Simulation summary

According to RPBE ΔSCF on r2SCAN+rVV10 geometries, a surface W atom (bonded to H and 10 W, and to P of the adsorbate; level with the adsorbate-free surface's top heavy atom; one of 2 alike) beside reacted PH3 (split into HP (on W) and 2 × H (on W)) on W(110) (clean surface) (adsorbate coverage of 0.88 per nm²) (remark: its lab check passed, but had no case like this; other products may be lower) has a W 4f7/2 core-level binding energy relative to E_F (calibrated against one experimental peak) of 31.22 eV and a XPS chemical shift of W 4f7/2 from the substrate component of -0.17 eV.